We ran r²SCAN on a dilute solid solution of hafnium in hcp Re (remark: it replaces Re) and found that its solution enthalpy referenced to the pure solute element is 0.70 eV, its solution energy E_sol at solute saturation is 2.38 eV, its solute relaxation volume is 6.3 Å³ per solute atom and its vacancy–solute binding energy at the most strongly binding neighbor site is 0.51 eV.

When a Nb–F defect pair (Nb_Zr–F_i) in monoclinic ZrO2 (P21/c, #14) is calculated with HSE (remark: Nb_Zr–F_i(+2) can rearrange into a lower defect; Nb_Zr–F_i(+2) is lower with its parts further apart; Nb_Zr–F_i can rearrange into a lower defect; the host may rearrange around Nb_Zr–F_i(+2); shallow levels aren't counted), the highest charge state in which the defect is stable is 2 e.

We ran r2SCAN+rVV10 with HSE06 band edges on H at an interstitial site (H_i) in Sb2S3 (C2/m, #12) and found that its (1-/1+) CTL above the VBM is 1.21 eV and its (1-/1+) CTL below the CBM is 0.40 eV.

When Zn on Ga's site next to a vacancy of Ga in wurtzite GaN (P63mc) is calculated with HSE (remark: Zn_Ga–v_Ga(-4) may not be converged; Zn_Ga–v_Ga can rearrange into a lower defect), the magnetic moment (q = -4) is 0 μ_B.

We ran r2SCAN+U on a VMnCa2O6(12-1) slab (P21/m, #11) (terminated by a half layer of O over a half layer of O and O, from the bulk band edges) and found that its EA is 5.0 eV.

We ran HSE on a Si-on-N substitution (SiN) in CaBa2C6O6N6 (R-3, #148) and found that its (1-/0) CTL above the VBM is 3.45 eV and its (1-/0) CTL below the CBM is 2.58 eV.

When a La–W defect pair (LaHf–WHf) in ordered Hf0.5Zr0.5O2 (Pc, #7) (alloy in an ordered configuration) is calculated with HSE (remark: some electrons of La_Hf–W_Hf(-4) may be the host's own), the metastable (4-/3-) CTL above the VBM is 5.00 eV and the metastable (4-/3-) CTL below the CBM is 0.58 eV.

We ran r2SCAN with HSE06 band edges on Cl on F's site in MgF2 (Pbcn) and found that its ZPL energy for electron capture by the +1 charge state is 7.61 eV, its Franck-Condon shift dFC for capture of an electron by a center of charge +1 is 1.90 eV, its average phonon energy ⟨ħω⟩ for electron trapping at a defect of charge +1 is 56 meV, its lower bound on the Huang–Rhys factor S for electron capture in charge state +1 is 34.2, its classical electron capture barrier for charge state +1 is 4.27 eV and its PL peak position for radiative electron capture by the +1 charge state is 5.70 eV.

When a Ti-on-Nb substitution (TiNb) in NbGaO4 (C2/m, #12) is calculated with r2SCAN with HSE06 band edges, the photoluminescence linewidth at 300 K for recombination of a conduction-band electron with the defect in charge state 0 is 0.73 eV.

When a Mn2BaGe2(001) slab (I4/mmm, #139) (terminated by a half layer of Ba over Ge) is calculated with r²SCAN, the on-site magnetic moment μ of the outermost Mn atoms is 3.83 μ_B.

We ran r²SCAN on a Cr2N(11-21) slab (P-31m, #162) (terminated by 3 Cr over 2 N) and found that its work function is 4.5 eV. Measurements on Cr2N (P-31m) find a work function of 3.45 eV (film, 298 K, ion-plasma coating on steel, glow-discharge cleaned, contact potential difference).

We ran HSE on Cl vacancy in GaTeCl (Pnnm) and found that its (0/1+) CTL above the VBM is 1.63 eV, its (0/1+) CTL below the CBM is 1.40 eV, its (1-/0) CTL above the VBM is 1.69 eV and its (1-/0) CTL below the CBM is 1.34 eV.

We ran HSE on a WY2O6(011) slab (P212121, #19) (terminated by a half layer of O over a half layer of O and WO, from the bulk band edges) and found that its EA is 3.5 eV.

We ran r²SCAN on a dilute solid solution of gallium in Ti3SiC2 (P63/mmc, #194) (remark: it replaces Si; with a chemical potential of -0.65 eV for the replaced atom) and found that its solution enthalpy referenced to the pure solute element is -0.71 eV.

When a neutral O vacancy (VO) in rutile SnO2 (charge state 0) is calculated with CCSD(T) embedded in RPA+ (remark: this method missed its lab check), the formation energy referenced to half an isolated O2 molecule is 4.95 eV.

We ran r2SCAN+rVV10 on a SnTiS3(001) slab (Pnma, #62) (terminated by S over Sn, from the bulk band edges) and found that its E_vac − E_VBM is 5.3 eV.